DFT results

At the HSE06 level, Ba2PdS (R-3m) (on the lattice of Ba2PdSe) shows a bulk modulus of 27 GPa.